Calculated properties

compound; symmetry; system; experiment; functional; result
Ag; Fm-3m; Fe substituting for Ag, 3.7% Fe; -; DFT-PBE; "a-axis lattice constant 4.139 Å; average nearest-neighbor distance at the 12-coordinate dopant site 2.893 Å; ΔV/V (per-atom volumes) -0.640 %"
Bi2 Lu1 Pt2 Sc1; R3m; zinc substitutional on platinum (next to 4 Bi, 3 Lu and 1 Sc), sublattice concentration 1/8; -; DFT-r2SCAN; "a-axis lattice constant 4.649 Å; unit-cell parameter c 22.86 Å; average nearest-neighbor distance at the 8-coordinate dopant site 2.897 Å; ΔV/V (per-atom volumes) 1.231 %"
Hf1 O8 Ti1 Zr2; Fmm2; chlorine substitutional on oxygen (4-fold site), sublattice concentration 1/16; -; DFT-r2SCAN; "a-axis lattice constant 7.217 Å; length of lattice vector b 7.439 Å; unit-cell parameter c 10.82 Å; average distance from the dopant site to its nearest neighbor 2.544 Å; ΔV/V (per-atom volumes) 8.711 %"
MgCdSTe; P3m1; -; -; DFT-PBEsol; "a-axis lattice constant 4.324 Å; unit-cell parameter c 7.050 Å; theoretical density 4.311 g cm⁻³; average nearest-neighbor distance 2.548 Å; minimum interatomic distance 2.434 Å"
Ge1 N4 Si1 Sn1; Cm; -; -; DFT-PBE; "a-axis lattice constant 10.29 Å; length of lattice vector b 5.994 Å; unit-cell parameter c 5.959 Å"
Se; P3121; As substituting for Se, 1 in 27; -; PBE+D3(BJ); "a-axis lattice constant 4.104 Å; unit-cell parameter c 5.140 Å; average nearest-neighbor distance at the 2-coordinate dopant site 2.498 Å; ΔV/V (per-atom volumes) -1.553 %"
Ge3 Si4 Sn1; P3m1; antimony substitutional on silicon (next to 4 Si), sublattice concentration 1/16; -; DFT-PBEsol; "a-axis lattice constant 4.034 Å; unit-cell parameter c 13.15 Å; average nearest-neighbor distance at the 4-coordinate dopant site 2.615 Å; ΔV/V (per-atom volumes) 2.029 %"
Al1 In2 N5 Sc2; R3m; tin substitutional on indium (site 2 of 2), 16.7% Sn substitution; -; DFT-PBEsol; "a-axis lattice constant 3.159 Å; unit-cell parameter c 38.75 Å; average nearest-neighbor distance at the 6-coordinate dopant site 2.220 Å; ΔV/V (per-atom volumes) -0.060 %"
Ta2WCN2; Amm2; -; -; DFT-PBEsol; "a-axis lattice constant 2.856 Å; length of lattice vector b 2.924 Å; unit-cell parameter c 15.17 Å; theoretical density 15.36 g cm⁻³; average nearest-neighbor distance 2.207 Å; minimum interatomic distance 2.202 Å"
C1 Ge4 Si2 Sn3; Imm2; -; -; DFT-PBEsol; "a-axis lattice constant 3.990 Å; length of lattice vector b 19.91 Å; unit-cell parameter c 5.611 Å; theoretical density 5.325 g cm⁻³; average nearest-neighbor distance 2.287 Å; minimum interatomic distance 1.894 Å"
Mo3 S3 Se7 W2; Cm; -; -; r²SCAN+D3(BJ); "a-axis lattice constant 12.99 Å; length of lattice vector b 3.263 Å; unit-cell parameter c 14.71 Å"
Pt2 S2 Se1 Te1; Pm; bismuth substitutional on tellurium, sublattice concentration 1/8; -; PBE+D3(BJ); "a-axis lattice constant 4.773 Å; length of lattice vector b 3.755 Å; unit-cell parameter c 6.516 Å; average nearest-neighbor distance at the 3-coordinate dopant site 2.731 Å; ΔV/V (per-atom volumes) 0.546 %"
WSiC2; P3m1; P substituting for C (next to 3 Si and 1 W), 25% P; -; DFT-PBEsol; "a-axis lattice constant 3.164 Å; unit-cell parameter c 11.85 Å; average nearest-neighbor distance at the 4-coordinate dopant site 2.238 Å; ΔV/V (per-atom volumes) 11.90 %"
Al1 Si3 Ti4; Pm; gallium substitutional on silicon (site 2 of 3), 8.33% Ga substitution; -; DFT-r2SCAN; "a-axis lattice constant 5.073 Å; length of lattice vector b 3.656 Å; unit-cell parameter c 6.630 Å; average nearest-neighbor distance at the 9-coordinate dopant site 2.619 Å; ΔV/V (per-atom volumes) 0.662 %"
Ge1 Sc2 Se1 Te3; Imm2; -; -; DFT-PBE; "a-axis lattice constant 5.812 Å; length of lattice vector b 5.890 Å; unit-cell parameter c 11.50 Å; theoretical density 5.267 g cm⁻³; average nearest-neighbor distance 2.783 Å; minimum interatomic distance 2.582 Å"
V1 Zn3; Pm-3m; indium substitutional on zinc, sublattice concentration 1/24; -; DFT-r2SCAN; "a-axis lattice constant 3.803 Å; average nearest-neighbor distance at the 12-coordinate dopant site 2.748 Å; ΔV/V (per-atom volumes) 1.798 %"
NiAs-type PtSb; -; -; a = 4.138, c = 5.471 Å (NiAs type); DFT-PBE; "a-axis lattice constant 4.227 Å; unit-cell parameter c 5.537 Å; theoretical density 12.28 g cm⁻³; average nearest-neighbor distance 2.787 Å; minimum interatomic distance 2.769 Å"
WC-type niobium nitride; P-6m2; -; "a = 2.95, c = 2.772 Å (WC type, N-deficient, NbN0.80-NbN0.90); NbN (δ, cubic, B1 (rock-salt), Fm-3m): density = 8.47 g/cm³ (calculated from X-ray lattice constants)"; DFT-PBEsol; "a-axis lattice constant 2.934 Å; unit-cell parameter c 2.856 Å; theoretical density 8.339 g cm⁻³; average nearest-neighbor distance 2.215 Å; minimum interatomic distance 2.215 Å"
NiB (nickel monoboride); Cmcm; cobalt substitutional on nickel, sublattice concentration 1/12; -; DFT-PBEsol; "a-axis lattice constant 2.890 Å; length of lattice vector b 7.288 Å; unit-cell parameter c 2.967 Å; average nearest-neighbor distance at the 7-coordinate dopant site 2.108 Å; ΔV/V (per-atom volumes) -0.315 %"
Ir1 Ni2 Pt1 Si4; Pm; palladium substitutional on nickel (site 2 of 2), 25% Pd-doped, at a (100) biaxial strain of -1% (ordered structure's axes); -; DFT-PBE; "a-axis lattice constant 5.474 Å; length of lattice vector b 3.459 Å; unit-cell parameter c 5.816 Å; average nearest-neighbor distance at the 10-coordinate dopant site 2.642 Å; ΔV/V (per-atom volumes) 1.670 %"
Ge1 N4 Si2; P21/m; aluminum substitutional on germanium, sublattice concentration 1/4; -; DFT-PBEsol; "a-axis lattice constant 7.739 Å; length of lattice vector b 2.960 Å; unit-cell parameter c 7.812 Å; average nearest-neighbor distance at the 4-coordinate dopant site 1.839 Å; ΔV/V (per-atom volumes) 0.268 %"
B3 N1 P2; Cmc21; oxygen substitutional on phosphorus, sublattice concentration 1/16; -; DFT-PBEsol; "a-axis lattice constant 8.882 Å; length of lattice vector b 5.177 Å; unit-cell parameter c 4.859 Å; average nearest-neighbor distance at the 4-coordinate dopant site 1.862 Å; ΔV/V (per-atom volumes) -1.363 %"
TaC (tantalum carbide); I4/mmm; biaxially strained by -1.6% in the (001) plane; -; DFT-PBE; "a-axis lattice constant 3.116 Å; unit-cell parameter c 4.509 Å"
Hf3TiC2N2; P4mm; -; -; DFT-PBE; "a-axis lattice constant 3.217 Å; unit-cell parameter c 9.054 Å; theoretical density 11.26 g cm⁻³; average nearest-neighbor distance 2.200 Å; minimum interatomic distance 2.103 Å"